r²SCAN+rVV10 predicts that PS (P21/c) has a 46 component of the elastic stiffness tensor in Voigt notation of -0.6 GPa.

r²SCAN gives SrCaPd2In4 (Amm2, No. 38) a colour parameter L* of 77, an a* (CIELAB colour) of -1, a CIELAB b* of -1 and a C* (CIELAB color) of 2.

r²SCAN predicts that Lu3Ir2Ge3 (Cmcm) has a C_abs/V of a small sphere in water (400–700 nm) of 14 μm²/μm³ and a C_abs/V of a small sphere in water (700–1350 nm) of 6.3 μm²/μm³.

r²SCAN+rVV10 shifted to the HSE06 gap predicts that Tl3UBr2Cl6 (C2/m) has a RI (long-wavelength limit) of 2.09, an ion-clamped dielectric constant of 4.35, a real part of the complex refractive index at 589 nm of 1.88, an optical birefringence (λ → ∞) of 0.120, a birefringence at 589 nm of 0.397 and a threshold energy for direct absorption of 1 per micrometer of 1.57 eV.

r²SCAN gives SrNiSiN (P4/nmm) an ωp of 3.03 eV, an rms Fermi velocity ⟨v_F²⟩^(1/2) of 4.00 ×10⁵ m/s, a bulk resistivity × electron mean free path of 23.0 ×10⁻¹⁶ Ω m², a minimum unscreened plasma frequency of 1.87 eV, a plasma frequency along the direction where it is highest of 3.47 eV and a ρ0λ along the best axis of 18.0 ×10⁻¹⁶ Ω m².

r²SCAN+rVV10 gives K2AuAsS4 (P21/m, No. 11) an energy separation between the two highest valence bands of 0.32 eV.

r²SCAN predicts that TiV5 (Cmmm, No. 65) has an atomic volume of 14 A^3/atom.

HSE gives kröhnkite-type Na2Mn(SO4)2·2H2O a theoretical smallest valence-to-conduction band separation at the same k-point of 6.01 eV.

r²SCAN shifted to the HSE06 gap gives Fr2LiPd3F12 (R-3m, No. 166) a refractive index at 589 nm (E ⊥ c) of 2.27 and a n (E ∥ c, λ = 589 nm) of 1.81.

r²SCAN gives La2Au3Zn4In (P-4m2) an unscreened intraband plasma energy of 4.68 eV, a minimum unscreened plasma energy over polarizations of 3.18 eV, a lowest-energy plasmon of 11.49 eV, a plasmonic figure of merit −ε′/ε″ at 633 nm of 0.57, a solar absorptivity of the opaque material of 35 % and a visible transmittance T_vis at a film thickness of 10 nm of 34 %.

r²SCAN+rVV10 predicts that C14H34N4O4 (P-1) has a n(C 2p) per atom summed over filled states of 2.9, an occupied C 2p band center relative to the valence band maximum of -3.88 eV, a n(H 1s) per atom summed over filled states of 0.7, an occupied H 1s band center relative to the valence band maximum of -4.62 eV, a n(O 2p) per atom summed over filled states of 4.8 and an occupied O 2p band center relative to the valence band maximum of -2.83 eV.

r²SCAN predicts that Y6Ru5Cu (Cmmm, No. 65) has a modulus of rigidity of 46.3 GPa, a modulus of elasticity in tension of 122 GPa, a negative ratio of transverse to axial strain of 0.32, a mass per unit volume of 7.75 g cm⁻³, a modulus of hydrostatic compression of 111 GPa and a universal anisotropy of 0.21.

r²SCAN+rVV10 predicts that SrPt2Bi4 (P42/mnm, No. 136) has an electronic DOS at the Fermi energy of 0.47 per eV per atom.

r²SCAN gives Pd9PtGa2 (P4/mmm, No. 123) an interband part of Im ε(ω) at a photon energy of 3 eV of 12 and an interband part of Im ε(ω) at a photon energy of 5 eV of 6.1.

GW (G0W0@r²SCAN) predicts that ZnGaAlS4 (I-4, No. 82) has a theoretical smallest valence-to-conduction band separation at the same k-point of 4.61 eV, a quasiparticle weight at the valence band maximum of 0.78, a Z factor at the conduction band edge of 0.81, a theoretical band gap in the presence of spin-orbit coupling of 4.60 eV and a theoretical lowest direct energy gap with spin–orbit effects of 4.60 eV.

r²SCAN predicts that Ca2Cu15Al2 (R-3m, No. 166) has a dNN(Cu–Cu) of 2.44 angstrom, a dNN(Al–Al) of 2.58 angstrom and a shortest Ca–Cu distance of 3.03 angstrom.

r²SCAN predicts that LaNiRhSb2 (P4/nmm) has a Rh spin moment magnitude (with SOC) of 0.42 μB.

HSE gives GaCrTe3 (P21/m, No. 11) a theoretical band gap of 0.5 eV.

r²SCAN gives TaVRu2Sb2 (Pm) a shortest V–Ru distance of 2.59 angstrom, a shortest Ru–Sb distance of 2.60 angstrom and a shortest Ta–Ru distance of 2.64 angstrom.

r²SCAN+U shifted to the HSE06 gap predicts that NiVO4 (Imma, No. 74) has a na(589 nm) of 3.25, a nb(589 nm) of 3.28 and a n (E ∥ c, λ = 589 nm) of 2.37.

r²SCAN shifted to the HSE06 gap gives Ba3LuRuIrO9 (P63mc, No. 186) a RI (long-wavelength limit) of 2.69, an ion-clamped dielectric constant of 7.26, a real part of the complex refractive index at 589 nm of 1.58, an optical birefringence (λ → ∞) of 0.666, a birefringence at 589 nm of 0.284 and a threshold energy for direct absorption of 1 per micrometer of 1.46 eV.

HSE gives BaAgInP2 (C2/m, No. 12) a theoretical smallest valence-to-conduction band separation at the same k-point of 0.83 eV and a theoretical band gap in the presence of spin-orbit coupling of 0.65 eV.

r²SCAN predicts that Ag3GeF6 (Pnnm) has a n(Ag 4d) per atom summed over filled states of 9.9, a normalized first moment of the occupied Ag 4d projected density of states about EF of -3.25 eV, a n(Ge 4s) per atom summed over filled states of 0.5, a normalized first moment of the occupied Ge 4s projected density of states about EF of -10.61 eV, a n(Ge 4p) per atom summed over filled states of 0.7 and a normalized first moment of the occupied Ge 4p projected density of states about EF of -7.92 eV.

r²SCAN gives Hf2Au6Ga (C2/m, No. 12) an ωp of 3.98 eV, an rms Fermi velocity ⟨v_F²⟩^(1/2) of 6.61 ×10⁵ m/s, a bulk resistivity × electron mean free path of 21.8 ×10⁻¹⁶ Ω m², a minimum unscreened plasma frequency of 3.14 eV, a plasma frequency along the direction where it is highest of 4.61 eV and a ρ0λ along the best axis of 16.6 ×10⁻¹⁶ Ω m².